Computed values

formula & space group & system & method & remark & result \\
\hline
ZrTiSiGe & Pm & 12 GPa & MACE-MPA-0 (machine-learned potential) & - & volume 15.8 Å³/atom \\
YBiV2O8 & I-4m2 & -3% biaxial strain in the (110) plane & PBEsol & - & volume 13.4 Å³/atom \\
CdBrI & - & sheet, -0.8% biaxial strain in its plane & PET-OMat-S (machine-learned potential) & without LO-TO splitting & highest zone-center phonon 155 cm-1 \\
1T-titanium ditelluride & P-3m1 & +3% (0001) biaxial strain & LDA & - & lowest optical phonon at the zone centre (negative if imaginary) 102.1 cm⁻¹ \\
strontium magnesium tungstate & I4/m & -2.4% (001) biaxial strain & PBE & - & energy relative to the unstrained cell 11.15 meV/atom; mean in-plane stress, positive in tension -5.792 GPa \\
Fe2CoNi & Fm-3m & 6 GPa & revPBE & - & magnetic moment 1.96 μB/atom \\
Hg5Se2Te3 & C2 & +1.5% biaxial strain in the (001) plane & PBE & - & energy relative to the unstrained cell 2.115 meV/atom; mean in-plane stress, positive in tension 0.669 GPa \\
LuGaAl2O6 & R3 & - & PBE & - & elastic constant C13 96.77 GPa; elastic constant C33 278.5 GPa; elastic constant C44 81.89 GPa; Poisson's ratio (Hill average) 0.298; longitudinal speed of sound in a polycrystal 6.814 km/s; transverse speed of sound in a polycrystal 3.656 km/s \\